Relaxed structures from a DFT study of C on As's site at the As core of the 90° Shockley partial in AlAs (F-43m)

They can include metastable forms and reference structures, such as a clean host or a free molecule. Learned potentials proposed many of the starting structures, and made any amorphous part.

The defect in the dipole's cell (Al288As287C, charge -3), relaxed in r2SCAN:
576
Lattice="19.6482 -19.728 0.0167 22.0094 19.728 -0.0284 0 0 16.0645" pbc="T T T"
Al 22.722 -16.022 0.012
As 22.63 -13.558 0.01
Al 17.995 -12.744 0.009
As 10.989 -10.268 0.017
As 17.978 -10.275 0.01
As 24.904 -10.243 0.007
Al 20.303 -9.449 0.012
As 20.35 -6.985 0.017
As 27.244 -6.99 0.013
Al 22.676 -6.153 0.019
Al 29.56 -6.191 0.01
Al 8.608 -6.126 0.017
Al 15.723 -6.148 0.007
As 8.514 -3.667 0.019
As 15.86 -3.689 0.006
As 22.819 -3.692 0.023
Al 3.798 -2.862 0.008
Al 18.227 -2.867 0.019
Al 25.158 -2.863 0.024
As 18.593 -0.423 0.016
Al 1.08 0.412 0.013
Al 7.928 0.409 0.042
Al 20.924 0.419 0.021
As 21.198 2.875 0.014
As 14.4 3.02 -0.008
Al 23.533 3.706 0.019
Al 16.683 3.768 0.011
As 30.647 6.125 0.016
As 16.748 6.209 0.012
As 23.636 6.17 0.011
Al 19.046 7.01 0.008
Al 25.971 6.981 0.016
Al 32.988 6.962 -0.006
As 12.149 9.446 -0.001
As 25.998 9.45 0.003
As 19.06 9.459 0.006
Al 14.442 10.271 -0.016
Al 21.359 10.288 -0.001
Al 28.326 10.275 0.008
As 21.314 12.746 -0.012
As 28.297 12.744 -0.008
Al 16.691 13.493 -0.018
Al 23.618 13.57 -0.014
As 3.426 -0.413 0.07
Al 30.638 3.636 0.059
Al 13.973 0.621 0.263
As 32.496 -0.74 0.487
Al 11.647 0.614 1.367
As 34.775 -0.662 1.654
As 12.26 -3.576 1.863
As 10.965 2.941 1.926
As 16.956 -16.859 2.003
Al 19.265 -16.025 2.014
As 19.167 -13.563 2.015
As 26.063 -13.517 1.996
Al 14.466 -12.78 2.014
Al 21.479 -12.734 2.017
As 14.476 -10.288 2.012
As 21.458 -10.273 2.017
As 28.335 -10.264 2.008
Al 16.811 -9.453 2.02
Al 30.645 -9.486 2.021
Al 9.828 -9.409 2.032
Al 23.769 -9.433 2.019
As 30.639 -7.061 2.029
As 16.864 -6.979 2.027
As 23.814 -6.977 2.022
As 9.841 -6.91 2.022
Al 19.206 -6.157 2.027
Al 26.132 -6.153 2.021
Al 12.192 -6.063 1.956
As 32.886 -3.944 2.032
As 5.022 -3.669 2.023
As 19.354 -3.693 2.036
As 26.283 -3.699 2.015
Al 35.126 -3.093 1.959
Al 21.706 -2.857 2.033
Al 28.628 -2.907 2.014
Al 14.707 -2.815 1.995
As 28.876 -0.451 2.02
As 22.065 -0.408 2.024
Al 17.546 0.413 2.047
Al 24.447 0.413 2.007
Al 39.269 0.405 1.974
As 4.222 2.873 1.999
As 17.765 2.875 2.018
As 24.704 2.873 2.014
Al 34.166 3.542 1.982
Al 20.072 3.707 2.024
Al 27.081 3.653 2.03
Al 6.484 3.763 1.967
Al 13.231 3.808 1.977
As 27.145 6.136 2.016
As 34.146 6.06 1.985
As 13.29 6.243 2.01
As 20.175 6.167 2.016
Al 29.492 6.947 2.043
Al 8.711 7.027 1.965
Al 15.593 7.021 2.011
Al 22.488 6.999 2.018
As 29.514 9.442 2.016
As 15.59 9.467 2.007
As 22.518 9.462 2.009
Al 17.893 10.267 2.01
Al 24.836 10.289 2.009
As 17.85 12.713 2.003
As 24.803 12.756 1.997
Al 20.132 13.558 1.991
Al 27.125 13.593 2.002
As 19.986 16.012 1.954
Al 22.278 16.847 1.967
As 21.96 19.304 1.979
Al 32.962 -6.335 2.055
Al 7.348 -2.79 2.06
As 15.27 -0.418 2.073
Al 4.633 0.425 2.054
As 31.754 2.755 2.066
As 7.017 -0.34 2.18
Al 31.189 0.318 2.246
As 11.791 -0.386 3.682
Al 11.199 -2.759 3.932
As 38.046 -0.424 3.915
Al 35.542 0.307 3.858
As 20.434 -16.852 4.018
Al 22.733 -16.02 4.026
As 15.658 -13.6 4.017
As 22.631 -13.56 4.024
Al 17.984 -12.758 4.021
Al 24.93 -12.723 4.02
As 10.992 -10.293 4.029
As 17.979 -10.288 4.022
As 24.9 -10.269 4.025
Al 20.304 -9.455 4.025
Al 13.313 -9.413 4.012
Al 27.206 -9.448 4.019
As 20.361 -6.991 4.027
As 27.226 -7.006 4.032
As 13.339 -6.917 3.995
Al 29.538 -6.216 4.038
Al 15.701 -6.125 4.032
Al 22.685 -6.15 4.03
Al 8.68 -6.011 4.033
As 36.247 -3.767 4.03
As 15.81 -3.656 4.045
As 22.845 -3.693 4.029
As 8.708 -3.492 4.039
Al 3.77 -2.873 4.017
Al 18.2 -2.851 4.037
Al 25.188 -2.861 4.038
As 3.43 -0.419 4.013
As 25.525 -0.415 4.04
Al 1.101 0.416 3.992
Al 14.089 0.397 4.045
Al 20.928 0.418 4.044
As 35.397 2.791 3.979
As 14.319 2.871 3.971
As 21.211 2.875 4.026
As 7.56 3.018 4
Al 37.736 3.648 3.974
Al 16.617 3.701 4.013
Al 23.549 3.702 4.025
Al 9.861 3.794 3.955
As 9.854 6.238 3.966
As 16.711 6.162 4.018
As 23.65 6.172 4.02
Al 32.988 6.93 4.007
Al 12.151 7.032 4.013
Al 19.019 6.978 4.02
Al 25.984 6.991 4.019
As 19.043 9.433 4.014
As 12.145 9.463 4.021
As 26.02 9.47 4.012
Al 14.459 10.229 4.043
Al 21.344 10.275 4.013
Al 28.354 10.311 4.018
As 21.301 12.734 3.999
As 28.356 12.804 4.004
Al 16.701 13.514 4.021
Al 23.605 13.561 3.999
As 23.473 16.019 3.979
Al 18.838 16.865 3.967
As 29.584 -3.786 4.063
Al 31.87 -2.972 4.066
As 32.315 -0.627 4.088
As 18.579 -0.407 4.093
Al 27.914 0.347 4.149
As 28.225 2.823 4.057
Al 30.631 3.565 4.11
As 30.654 6.073 4.059
As 14.433 12.653 4.075
Al 8.04 0.618 4.274
Al 10.362 0.608 5.386
Al 39.261 0.398 5.914
As 10.975 2.941 5.941
As 16.936 -16.865 6.013
Al 19.254 -16.035 6.023
As 19.16 -13.569 6.03
As 26.062 -13.517 6.041
Al 14.488 -12.755 6.023
Al 21.474 -12.74 6.032
As 14.485 -10.273 6.016
As 21.452 -10.277 6.034
As 28.341 -10.262 6.026
Al 16.82 -9.451 6.027
Al 30.65 -9.472 6.045
Al 9.828 -9.418 6.036
Al 23.763 -9.435 6.03
As 16.872 -6.984 6.025
As 23.809 -6.98 6.039
As 9.839 -6.918 6.035
Al 19.212 -6.161 6.032
Al 26.127 -6.154 6.042
Al 12.188 -6.066 6.022
As 4.992 -3.7 6.019
As 19.361 -3.703 6.031
As 12.248 -3.575 6.025
Al 21.713 -2.868 6.035
Al 35.112 -2.918 6.041
Al 7.308 -2.809 6.028
As 34.856 -0.468 6.036
As 22.042 -0.419 6.04
Al 24.376 0.416 6.028
As 4.212 2.878 6.023
As 17.737 2.876 6.029
As 24.686 2.876 6.036
Al 34.223 3.612 6.028
Al 13.263 3.736 5.988
Al 20.06 3.694 6.027
Al 27.052 3.686 6.043
Al 6.484 3.762 6.032
As 34.177 6.107 6.016
As 13.286 6.186 6.007
As 20.167 6.158 6.028
As 27.133 6.16 6.034
Al 8.715 7.023 5.985
Al 15.589 6.984 6.035
Al 22.483 6.989 6.024
Al 29.485 6.951 6.05
As 29.512 9.444 6.027
As 22.51 9.453 6.019
Al 17.899 10.246 6.025
Al 24.829 10.276 6.017
As 17.865 12.691 6.016
As 24.791 12.74 6.006
Al 20.141 13.559 6.007
Al 27.111 13.57 6.005
As 20.014 16.019 5.981
Al 22.3 16.856 5.99
As 21.987 19.316 5.969
As 30.643 -7.041 6.057
Al 32.942 -6.254 6.098
As 32.889 -3.83 6.143
As 26.26 -3.706 6.057
Al 14.666 -2.793 6.069
Al 28.568 -2.812 6.066
As 29.147 -0.454 6.092
As 6.742 -0.408 6.103
Al 4.466 0.414 6.059
Al 17.377 0.425 6.083
As 31.894 2.738 6.133
As 15.601 9.426 6.051
As 14.989 -0.345 6.193
Al 32.417 0.283 6.291
As 10.218 -0.402 7.686
Al 10.833 -2.784 7.938
Al 27.822 0.358 7.926
Al 35.999 0.393 7.94
As 20.423 -16.856 8.034
Al 22.721 -16.023 8.042
As 15.675 -13.562 8.037
As 22.629 -13.56 8.04
Al 17.998 -12.738 8.04
Al 24.919 -12.693 8.036
As 10.984 -10.287 8.048
As 17.979 -10.272 8.041
As 24.899 -10.246 8.04
Al 13.317 -9.442 8.028
Al 20.304 -9.448 8.043
Al 27.212 -9.442 8.035
As 13.366 -6.962 8.009
As 20.349 -6.986 8.047
Al 15.718 -6.152 8.035
Al 22.674 -6.155 8.047
Al 8.607 -6.128 8.045
As 36.269 -3.805 8.019
As 8.512 -3.669 8.047
As 15.856 -3.693 8.033
Al 3.794 -2.863 8.039
Al 18.222 -2.87 8.04
As 18.58 -0.425 8.036
As 25.451 -0.414 8.048
As 38.298 -0.441 7.994
Al 1.089 0.413 8.036
Al 20.906 0.42 8.029
As 28.196 2.826 8.048
As 35.466 2.827 8.037
As 7.625 2.883 8.012
As 21.195 2.874 8.039
As 14.4 3.02 8.024
Al 23.531 3.704 8.038
Al 37.778 3.698 8.009
Al 9.88 3.776 7.956
Al 16.683 3.77 8.043
As 9.851 6.218 7.988
As 23.634 6.169 8.037
Al 32.975 6.937 8.022
Al 12.158 7 8.016
Al 19.046 7.007 8.039
Al 25.968 6.983 8.04
As 12.151 9.435 8.025
As 19.059 9.456 8.039
As 25.996 9.452 8.03
Al 21.358 10.287 8.029
Al 28.327 10.271 8.033
As 21.313 12.746 8.019
As 28.296 12.741 8.019
Al 16.712 13.486 8.024
Al 23.618 13.569 8.016
As 23.491 16.028 8.006
Al 18.866 16.821 8.011
As 27.237 -6.996 8.05
Al 29.551 -6.205 8.073
As 29.605 -3.759 8.08
As 22.815 -3.698 8.056
Al 25.151 -2.862 8.052
As 3.431 -0.415 8.1
Al 7.925 0.406 8.07
Al 30.604 3.553 8.101
As 30.644 6.066 8.058
As 16.745 6.213 8.051
Al 14.452 10.241 8.061
As 14.42 12.678 8.096
Al 31.918 -3.048 8.271
Al 13.974 0.621 8.291
As 32.419 -0.635 8.694
Al 11.648 0.613 9.399
As 34.729 -0.639 9.754
As 12.258 -3.577 9.893
As 16.974 -16.848 10.036
Al 19.281 -16.018 10.046
As 19.172 -13.558 10.046
As 26.064 -13.519 10.027
Al 14.465 -12.777 10.046
Al 21.483 -12.734 10.049
As 14.471 -10.287 10.044
As 21.456 -10.274 10.049
As 28.34 -10.268 10.038
Al 12.191 -6.064 9.985
Al 35.124 -3.072 10.047
Al 14.706 -2.817 10.024
As 28.792 -0.468 10.011
Al 24.321 0.432 10.035
Al 39.338 0.424 10.007
As 4.223 2.873 10.029
As 10.965 2.94 9.959
As 17.765 2.871 10.048
Al 34.174 3.553 10.041
Al 6.485 3.761 9.997
Al 13.232 3.807 10.011
As 34.138 6.065 10.028
As 13.291 6.242 10.045
As 20.176 6.163 10.047
Al 8.714 7.024 9.996
Al 22.487 6.998 10.045
As 29.512 9.44 10.042
As 22.519 9.461 10.038
Al 17.898 10.259 10.049
Al 24.835 10.29 10.037
As 17.86 12.705 10.044
As 24.805 12.756 10.027
Al 20.142 13.549 10.033
Al 27.126 13.593 10.03
As 20.006 16.004 10.036
Al 22.296 16.843 10.021
As 22.006 19.302 10.021
Al 16.809 -9.454 10.05
Al 30.657 -9.5 10.051
Al 9.825 -9.409 10.057
Al 23.766 -9.439 10.053
As 30.654 -7.078 10.067
As 16.857 -6.981 10.057
As 23.801 -6.984 10.055
As 9.84 -6.91 10.051
Al 19.198 -6.161 10.055
Al 26.118 -6.169 10.057
As 5.024 -3.669 10.053
As 19.333 -3.698 10.064
As 26.246 -3.714 10.07
Al 21.679 -2.862 10.055
Al 28.579 -2.931 10.11
Al 7.351 -2.79 10.089
As 15.268 -0.42 10.104
As 21.979 -0.409 10.063
Al 4.638 0.425 10.084
Al 17.546 0.409 10.076
As 24.676 2.883 10.054
Al 20.071 3.703 10.052
Al 27.052 3.677 10.054
As 27.132 6.153 10.052
Al 29.485 6.945 10.062
Al 15.595 7.019 10.06
As 15.593 9.465 10.083
Al 32.953 -6.28 10.166
As 7.021 -0.339 10.212
As 31.749 2.723 10.165
As 32.868 -3.861 10.354
Al 31.062 0.316 10.491
As 11.794 -0.385 11.715
As 38.11 -0.428 11.933
Al 35.705 0.364 11.87
As 15.67 -13.577 12.048
Al 13.313 -9.407 12.044
As 13.337 -6.913 12.027
Al 11.201 -2.758 11.963
Al 1.129 0.421 12.033
Al 27.719 0.392 11.994
As 35.444 2.825 12.022
As 14.32 2.869 12.005
As 7.561 3.02 12.033
Al 16.62 3.691 12.047
Al 37.777 3.68 12.007
Al 9.863 3.798 11.988
As 9.858 6.243 12
Al 12.156 7.038 12.05
Al 32.983 6.951 12.039
As 19.051 9.427 12.05
As 26.018 9.479 12.045
Al 21.351 10.268 12.047
Al 28.352 10.318 12.043
As 21.312 12.726 12.037
As 28.357 12.809 12.034
Al 16.692 13.515 12.047
Al 23.614 13.557 12.035
As 23.492 16.014 12.022
Al 18.806 16.841 12.033
As 20.442 -16.851 12.052
Al 22.74 -16.021 12.059
As 22.631 -13.564 12.057
Al 17.995 -12.748 12.052
Al 24.93 -12.733 12.053
As 10.988 -10.278 12.061
As 17.978 -10.281 12.054
As 24.893 -10.284 12.058
Al 20.302 -9.455 12.056
Al 27.2 -9.478 12.053
As 20.347 -6.993 12.059
As 27.198 -7.046 12.063
Al 29.518 -6.318 12.087
Al 22.668 -6.158 12.059
Al 15.699 -6.125 12.064
Al 8.682 -6.009 12.063
As 29.604 -3.913 12.096
As 36.202 -3.769 12.119
As 15.804 -3.656 12.078
As 22.798 -3.701 12.061
As 8.711 -3.49 12.07
Al 3.785 -2.873 12.054
Al 18.191 -2.854 12.072
Al 25.124 -2.876 12.058
As 3.45 -0.418 12.052
As 18.559 -0.409 12.136
As 25.396 -0.418 12.054
Al 14.091 0.396 12.08
Al 20.898 0.423 12.097
As 28.203 2.835 12.082
As 21.2 2.877 12.064
Al 30.62 3.609 12.149
Al 23.532 3.714 12.059
As 16.718 6.149 12.055
As 30.642 6.102 12.094
As 23.643 6.181 12.055
Al 19.024 6.973 12.054
Al 25.976 7.004 12.054
As 12.152 9.47 12.059
Al 14.448 10.282 12.103
As 14.408 12.716 12.18
Al 8.042 0.62 12.307
Al 31.893 -3.217 12.612
As 31.216 -0.725 12.826
Al 10.363 0.609 13.419
As 28.913 -0.639 13.863
As 34.78 -0.58 13.867
As 16.953 -16.86 14.044
As 14.491 -10.255 14.049
Al 34.741 -3.123 14.048
Al 39.287 0.407 13.952
As 10.975 2.943 13.974
Al 13.263 3.737 14.022
As 13.286 6.188 14.043
As 34.193 6.156 14.044
Al 8.728 7.043 14.02
As 17.864 12.691 14.044
As 24.796 12.74 14.044
Al 20.14 13.549 14.038
Al 27.116 13.571 14.039
As 20.025 16.01 14.013
Al 22.307 16.854 14.023
As 22 19.315 13.998
Al 19.268 -16.031 14.057
As 19.161 -13.568 14.063
As 26.073 -13.506 14.075
Al 14.506 -12.732 14.058
Al 21.474 -12.744 14.065
As 21.445 -10.283 14.067
As 28.371 -10.237 14.06
Al 23.754 -9.452 14.062
Al 9.828 -9.406 14.069
Al 16.826 -9.442 14.062
Al 30.686 -9.424 14.083
As 16.873 -6.978 14.06
As 23.78 -7 14.07
As 30.727 -6.986 14.091
As 9.84 -6.909 14.069
Al 19.211 -6.159 14.068
Al 26.096 -6.206 14.072
Al 12.189 -6.062 14.057
Al 32.946 -5.863 14.13
As 26.171 -3.759 14.072
As 5.002 -3.7 14.055
As 19.351 -3.701 14.069
As 12.249 -3.572 14.06
Al 28.496 -3.065 14.057
Al 21.698 -2.865 14.077
Al 7.315 -2.807 14.063
Al 14.667 -2.793 14.106
As 6.747 -0.406 14.14
As 22.036 -0.416 14.086
Al 4.474 0.419 14.099
Al 17.375 0.422 14.13
Al 24.362 0.435 14.079
As 4.218 2.883 14.059
As 17.738 2.87 14.066
As 24.675 2.889 14.071
Al 20.058 3.695 14.068
Al 27.036 3.696 14.068
Al 34.267 3.681 14.056
Al 6.49 3.77 14.066
As 20.169 6.158 14.065
As 27.129 6.168 14.066
Al 15.59 6.982 14.062
Al 22.483 6.99 14.063
Al 29.473 6.982 14.08
As 15.608 9.421 14.072
As 22.514 9.453 14.057
As 29.507 9.466 14.058
Al 17.903 10.25 14.055
Al 24.832 10.277 14.055
C 32.923 -3.871 14.164
As 14.987 -0.345 14.232
As 31.936 2.84 14.157
Al 32.615 0.453 14.411
As 10.22 -0.401 15.72
Al 35.923 0.329 15.826
Al 32.122 -3.209 15.863
As 13.37 -6.954 16.043
As 36.204 -3.803 15.961
Al 10.835 -2.783 15.973
As 25.573 -0.414 16.022
As 38.25 -0.442 15.982
Al 27.974 0.397 16.011
As 35.46 2.79 16.032
As 7.626 2.886 16.047
As 28.244 2.853 16.046
Al 37.773 3.679 16.035
Al 9.88 3.781 15.989
As 9.853 6.224 16.022
Al 12.157 7.01 16.049
As 14.398 12.706 16.03
As 23.497 16.029 16.036
Al 18.81 16.819 15.99
As 20.424 -16.855 16.071
As 15.672 -13.574 16.068
Al 24.921 -12.691 16.068
Al 13.324 -9.432 16.064
Al 27.218 -9.436 16.064
As 29.705 -3.742 16.055
